| compound | case | functional | remark | result |
|---|---|---|---|---|
| bare NiAl(110) | ordered monolayer of the carboxylic acid C9H18O2 (R-COOH → RCOO* + ½ H2, R = octyl), 4.33 molecules per nm², 1 per cell | r2SCAN+rVV10 on rev-vdW-DF2 geometries | this kind of calculation missed its lab check; such changes were mostly too negative | Φ_coated − Φ_uncoated -1.97 eV |
| bare WC(0001), ending in W | ordered monolayer of the amine C10H6F17N (R-NH2 → RNH2*, R = 1H,1H,2H,2H-perfluorodecyl), areal density 2.28 nm⁻², 1-molecule supercell | rev-vdW-DF2 | this kind of calculation missed its lab check; such changes were mostly too negative | Φ_coated − Φ_uncoated -0.94 eV |
| clean GaN(10-10) surface | ordered monolayer of the sulfonic acid C8H18O3S (R-SO3H → RSO3* + H*, R = octyl, H* on a surface anion), areal density 4.06 nm⁻², 2-molecule supercell | r2SCAN+rVV10 on rev-vdW-DF2 geometries | this kind of calculation missed its lab check; such changes were mostly too negative | work function shift relative to the uncoated surface, from the vacuum potential step in the absence of band bending -0.40 eV |
| unpassivated (110) face of rutile-structured SnO2 | ordered monolayer of the carboxylic acid C13H23F3O2 (R-COOH → RCOO* + H*, R = 12,12,12-trifluorododecyl, H* on a surface anion), areal density 3.11 nm⁻², 2-molecule supercell | r2SCAN+rVV10 on rev-vdW-DF2 geometries | this kind of calculation missed its lab check; sensitive to the slab's thickness; such changes were mostly too negative | work function shift relative to the uncoated surface, from the vacuum potential step in the absence of band bending -1.03 eV |
| bare wurtzite ZnO(10-10) | ordered monolayer of the alcohol C8H18O (R-OH → RO* + H*, R = octyl, H* on a surface anion), 2.98 molecules per nm², 1 per cell | r2SCAN+rVV10 on rev-vdW-DF2 geometries | this kind of calculation missed its lab check; such changes were mostly too negative | work function shift relative to the uncoated surface, from the vacuum potential step in the absence of band bending -0.70 eV |
| clean AlN(10-10) surface | ordered monolayer of the sulfonic acid C8H18O3S (R-SO3H → RSO3* + H*, R = octyl, H* on a surface anion), areal density 3.24 nm⁻², 1-molecule supercell | optB88-vdW on rev-vdW-DF2 geometries | this kind of calculation missed its lab check; such changes were mostly too negative | work function shift relative to the uncoated surface, from the vacuum potential step in the absence of band bending -0.75 eV |
| H-passivated diamond(111) surface, with every outermost C atom capped by one H | ordered monolayer of the alkyne C10H18 (C-H* + R-C≡CH → C-CH=CHR*, R = octyl), areal density 5.21 nm⁻², 2-molecule supercell | optB88-vdW on rev-vdW-DF2 geometries | this kind of calculation missed its lab check; such changes were mostly too negative | work function shift relative to the uncoated surface, from the vacuum potential step in the absence of band bending -0.38 eV |
| bare Pt(111) | ordered monolayer of the carboxylic acid C13H26O2 (R-COOH → RCOO* + ½ H2, R = dodecyl), 4.28 molecules per nm², 2 per cell | optB88-vdW on rev-vdW-DF2 geometries | this kind of calculation missed its lab check; such changes were mostly too negative; noisy by about 0.05 eV | Φ_coated − Φ_uncoated -2.03 eV |
| clean copper (111) surface | ordered monolayer of the phosphonic acid C12H27O3P (R-PO(OH)2 → RPO3* + H2, R = dodecyl), areal density 5.21 nm⁻², 2-molecule supercell | BEEF-vdW on rev-vdW-DF2 geometries | this kind of calculation missed its lab check; such changes were mostly too negative; the molecules pull a cation off the surface, and may etch it | Φ_coated − Φ_uncoated -0.34 eV |
| clean nickel (111) surface | ordered monolayer of the phosphonic acid C12H11O3P (R-PO(OH)2 → RPO3H* + ½ H2, R = biphenyl-4-yl), areal density 3.85 nm⁻², 2-molecule supercell | r2SCAN+rVV10 on rev-vdW-DF2 geometries | this kind of calculation missed its lab check; such changes were mostly too negative | Φ_coated − Φ_uncoated -1.96 eV |
| bare tetragonal SrTiO3(001), TiO2-ended | ordered monolayer of the carboxylic acid C13H26O2 (R-COOH → RCOO* + H*, R = dodecyl, H* on a surface anion), 4.95 molecules per nm², 3 per cell | rev-vdW-DF2 | this kind of calculation missed its lab check; such changes were mostly too negative | work function shift relative to the uncoated surface, from the vacuum potential step in the absence of band bending -0.85 eV |
| clean RuAl(110) surface | ordered monolayer of the thiol C8H18S (R-SH → RS* + ½ H2, R = octyl), areal density 3.99 nm⁻², 1-molecule supercell | r2SCAN+rVV10 on rev-vdW-DF2 geometries | this kind of calculation missed its lab check; r2SCAN+rVV10's magnetism here may be an artefact; such changes were mostly too negative | Φ_coated − Φ_uncoated -1.26 eV |
| clean iridium (111) surface | ordered monolayer of the alcohol C10H5F17O (R-OH → RO* + ½ H2, R = 1H,1H,2H,2H-perfluorodecyl), areal density 2.24 nm⁻², 1-molecule supercell | BEEF-vdW on rev-vdW-DF2 geometries | this kind of calculation missed its lab check; such changes were mostly too negative | Φ_coated − Φ_uncoated 0.23 eV |
| uncovered β-Ga2O3 (010) surface | ordered monolayer of the alcohol C12H26O (R-OH → RO* + H*, R = dodecyl, H* on a surface anion), areal density 4.37 nm⁻², 3-molecule supercell | rev-vdW-DF2 | this kind of calculation missed its lab check; such changes were mostly too negative | work function shift relative to the uncoated surface, from the vacuum potential step in the absence of band bending -1.81 eV |
| clean ruthenium (0001) surface | ordered monolayer of the phosphonic acid C10H6F17O3P (R-PO(OH)2 → RPO3H* + ½ H2, R = 1H,1H,2H,2H-perfluorodecyl), areal density 2.27 nm⁻², 1-molecule supercell | rev-vdW-DF2 | this kind of calculation missed its lab check; such changes were mostly too negative | Φ_coated − Φ_uncoated -0.74 eV |
| clean rhodium (111) surface | ordered monolayer of the phosphonic acid C12H11O3P (R-PO(OH)2 → RPO3H* + ½ H2, R = biphenyl-4-yl), areal density 4.6 nm⁻², 2-molecule supercell | r2SCAN+rVV10 on rev-vdW-DF2 geometries | this kind of calculation missed its lab check; such changes were mostly too negative | Φ_coated − Φ_uncoated -2.11 eV |
| bare (001) surface of the monoclinic polymorph of WO3 | ordered monolayer of the carboxylic acid C12H25NO2 (R-COOH → RCOO* + H*, R = 11-aminoundecyl, H* on a surface anion), areal density 3.69 nm⁻², 2-molecule supercell | optB88-vdW on rev-vdW-DF2 geometries | this kind of calculation missed its lab check; such changes were mostly too negative; protons moved, so the layer isn't quite the equation's product | work function shift relative to the uncoated surface, from the vacuum potential step in the absence of band bending -1.83 eV |
| bare anatase TiO2(101) | ordered monolayer of the phosphonic acid C11H23O3P (R-PO(OH)2 → RPO3H* + H*, R = undec-10-enyl, H* on a surface anion), 2.58 molecules per nm², 1 per cell | optB88-vdW on rev-vdW-DF2 geometries | this kind of calculation missed its lab check; such changes were mostly too negative | work function shift relative to the uncoated surface, from the vacuum potential step in the absence of band bending -1.26 eV |
| bare hex-La2O3(0001) | ordered monolayer of the amine C8H19N (R-NH2 → RNH2*, R = octyl), areal density 2.99 nm⁻², 2-molecule supercell | optB88-vdW on rev-vdW-DF2 geometries | this kind of calculation missed its lab check; such changes were mostly too negative | work function shift relative to the uncoated surface, from the vacuum potential step in the absence of band bending -1.14 eV |
| hydroxylated (0001) surface of α-quartz SiO2 (geminal silanols, 9.7 OH/nm²) | ordered monolayer of the silanetriol C7H10O3Si (O-H* + R-Si(OH)3 → O-Si(OH)2R* + H2O, R = benzyl), areal density 4.87 nm⁻², 2-molecule supercell | BEEF-vdW on rev-vdW-DF2 geometries | this kind of calculation missed its lab check; such changes were mostly too negative; the silanes aren't cross-linked; includes a rearrangement of the surface | work function shift relative to the uncoated surface, from the vacuum potential step in the absence of band bending -0.40 eV |
| clean gold (111) surface | ordered monolayer of the carboxylic acid C12H25NO2 (R-COOH → RCOO* + ½ H2, R = 11-aminoundecyl), areal density 4.58 nm⁻², 1-molecule supercell | rev-vdW-DF2 | this kind of calculation missed its lab check; such changes were mostly too negative; without the herringbone reconstruction | Φ_coated − Φ_uncoated -0.88 eV |
| bare (-111) surface of the monoclinic polymorph of HfO2 | ordered monolayer of the carboxylic acid C12H25NO2 (R-COOH → RCOO* + H*, R = 11-aminoundecyl, H* on a surface anion), areal density 4.58 nm⁻², 2-molecule supercell | optB88-vdW on rev-vdW-DF2 geometries | this kind of calculation missed its lab check; such changes were mostly too negative | work function shift relative to the uncoated surface, from the vacuum potential step in the absence of band bending -2.21 eV |
| bare rutile GeO2(110) | ordered monolayer of the phosphonic acid C4H11O3P (R-PO(OH)2 → RPO3H* + H*, R = butyl, H* on a surface anion), 2.8 molecules per nm², 1 per cell | BEEF-vdW on rev-vdW-DF2 geometries | this kind of calculation missed its lab check; sensitive to the slab's thickness; such changes were mostly too negative | work function shift relative to the uncoated surface, from the vacuum potential step in the absence of band bending -2.31 eV |
| clean aluminum (111) surface | ordered monolayer of the phosphonic acid C6H7O3P (R-PO(OH)2 → RPO3H* + ½ H2, R = phenyl), areal density 3.63 nm⁻², 1-molecule supercell | rev-vdW-DF2 | this kind of calculation missed its lab check; such changes were mostly too negative; a thicker slab binds a little more weakly | Φ_coated − Φ_uncoated -1.77 eV |